First-principles data

* the reaction MoCp(CO)2(NO)* → Mo(cyclo[CCHCHCHCH])(CO)2(NO)* + H* on Mo(321): harmonic transition-state theory on rev-vdW-DF2 (remark: this method missed its lab check on barriers; an adsorbate's ring lies on the surface, and has nearly left its metal; it probably has a faster way to split) log10 of the backward rate constant in s⁻¹ (300 °C, per site at unit coverages) -2.4
* dissociation of adsorbed SiHCl3 into SiHCl2* and Cl* on the Ni/Si-terminated (111) surface of NiSi at an EtCp precoverage of 1.9 nm⁻², surface cell area 1.54 nm²: harmonic transition-state theory on RPBE//rev-vdW-DF2 (remark: the layer rearranges into a higher form than its reference, and a lower one may exist) log10 of the backward rate constant in s⁻¹ (300 °C, per site at unit coverages) -11.6, log10 of the reaction probability per collision from the gas (300 °C, if the layer doesn't block it) -18.7
* reaction WOF4* + Si* → WOF3* + SiF* on Si-terminated tetragonal WSi2(112) precovered with 12.9 O per nm², surface cell area 1.24 nm²: harmonic transition-state theory on RPBE//rev-vdW-DF2 (remark: the surface itself rearranges; the layer rearranges into a higher form than its reference, and a lower one may exist; the barrier may be too high, as the path starts above the reactants' lowest state; may include a further rebuilding of the surface) log10 of the backward rate constant in s⁻¹ (300 °C, per site at unit coverages) -1.1
* reaction SiH3CH3* → CH3* + SiH3* on Si-terminated PtSi(011) (axes b < a < c) precovered with 6.3 Cl per nm², surface cell area 1.58 nm²: harmonic transition-state theory on RPBE//rev-vdW-DF2 (remark: the surface itself rearranges; only an estimate, as no saddle converged) log10 of the backward rate constant in s⁻¹ (300 °C, per site at unit coverages) -2.5
* reaction Al(CH3)3* → Al(CH3)2* + CH3* on Al-terminated RuAl(100) precovered with 1.9 chd per nm², 1.61 nm² cell, chd: 1,3-cyclohexadiene: harmonic transition-state theory on optB88-vdW//rev-vdW-DF2 (remark: the same calculation in rev-vdW-DF2 missed its lab check on clean surfaces' barriers; the program warned about an electronic state) log10 of the backward rate constant in s⁻¹ (300 °C, per site at unit coverages) 7.0
* elementary step HCOOH(ad) → COOH(ad) + H(ad) on acac-modified Ir(211) (ligand density 1.6 nm⁻²), 1.82 nm² cell, acac: acetylacetonate: harmonic transition-state theory on RPBE//rev-vdW-DF2 (remark: the layer has a lower arrangement that the search missed; counts from the reactant's rearranged layer; the top may be too high, as its layer is in a higher form than the reactant's; the search may have missed a lower arrangement of the layer) log10 of the backward rate constant in s⁻¹ (300 °C, per site at unit coverages) -0.6
* the reaction Cu(cyclo[CH2CH2CHCHCH2CHCHCH])(hfac)* → Cu(hfac)* + cyclo[CH2CH2CHCHCH2CHCHCH]* on Al/Cu-terminated θ-CuAl2(101), hfac: hexafluoroacetylacetonate: harmonic transition-state theory on rev-vdW-DF2 (remark: this method missed its lab check on barriers) log10 of the backward rate constant in s⁻¹ (300 °C, per site at unit coverages) 6.2
* the reaction HI* → H* + I* on Si-terminated tetragonal MoSi2(112) precovered with 6.5 I per nm², 1.24 nm² cell: harmonic transition-state theory on optB88-vdW//rev-vdW-DF2 (remark: the same calculation in rev-vdW-DF2 missed its lab check on clean surfaces' barriers; the surface itself rearranges; the layer rearranges into a lower form than its reference; the layer rearranges into a higher form than its reference, and a lower one may exist; the layer has a lower arrangement that the search missed) log10 of the backward rate constant in s⁻¹ (300 °C, per site at unit coverages) 7.2
* reaction Ru(chd)(CO)2* → Ru(chd)(CO)* + CO* on Ru(10-15), chd: 1,3-cyclohexadiene: harmonic transition-state theory on r2SCAN+rVV10//rev-vdW-DF2 (remark: the same calculation in rev-vdW-DF2 missed its lab check on barriers; an adsorbate's ring lies on the surface, and has nearly left its metal) log10 of the backward rate constant in s⁻¹ (300 °C, per site at unit coverages) 9.8
* reaction Ni(cyclo[C(CHCH3)CHCHCHCH])(EtCp)* → Ni(EtCp)* + cyclo[C(CHCH3)CHCHCHCH]* on Al-terminated NiAl(100): harmonic transition-state theory on rev-vdW-DF2 (remark: this method missed its lab check on barriers) log10 of the backward rate constant in s⁻¹ (300 °C, per site at unit coverages) -0.3
* Rh(CH2CHCH2)(CO)2* → Rh(CO)2* + CH2CHCH2* on Rh(111): harmonic transition-state theory on rev-vdW-DF2 (remark: this method missed its lab check on barriers; a ligand is bound by another atom than usual; DFT didn't follow the whole path) log10 of the backward rate constant in s⁻¹ (300 °C, per site at unit coverages) 6.9
* PtF6(a) + Si(CH3)3(a) → PtF5(a) + SiF(CH3)3(a) on a Pt(111) surface: harmonic transition-state theory on RPBE//rev-vdW-DF2 (remark: the saddle is only one stage's, and another may be higher; DFT didn't follow the whole path) log10 of the backward rate constant in s⁻¹ (300 °C, per site at unit coverages) -8.1
* the reaction SiH3SiH2* → SiH3* + SiH2* on Ru/Si-terminated CsCl-type RuSi(110) precovered with 8.2 Si per nm², 0.97 nm² cell: harmonic transition-state theory on optB88-vdW//rev-vdW-DF2 (remark: the same calculation in rev-vdW-DF2 missed its lab check on clean surfaces' barriers; a pose with a barely broken bond is lower; an adsorbed state may be short-lived) log10 of the backward rate constant in s⁻¹ (300 °C, per site at unit coverages) 0.7
* the reaction Al(C2H5)(EtCp)* → Al(EtCp)* + C2H5* on Al-terminated Ni2Al3(10-11): harmonic transition-state theory on RPBE//rev-vdW-DF2 (remark: the barrier may be too low, as DFT didn't follow the whole path; the barrier may be far too high, as the path may not begin at the reactant's lowest pose) log10 of the backward rate constant in s⁻¹ (300 °C, per site at unit coverages) 2.9
* SiH3CH3(ads) → SiH2CH3(ads) + H(ads) on Si-terminated Mo3Si(110), CH3-precovered at 7.4 nm⁻², surface cell area 1.35 nm²: harmonic transition-state theory on RPBE//rev-vdW-DF2 (remark: the layer rearranges into a lower form than its reference; the layer has a lower arrangement that the search missed; the layer rearranges into a higher form than its reference, and a lower one may exist) log10 of the backward rate constant in s⁻¹ (300 °C, per site at unit coverages) 6.3
* the reaction SiF2I2* → SiF2I* + I* on Si/Ti-terminated C54-TiSi2(131) (axes a < b < c): harmonic transition-state theory on r2SCAN+rVV10//rev-vdW-DF2 (remark: the same calculation in rev-vdW-DF2 missed its lab check on barriers; it probably has a faster way to split; no saddle, as the path falls straight to the products; a reactant or product has no intact minimum) log10 of the backward rate constant in s⁻¹ (300 °C, per site at unit coverages) 0.5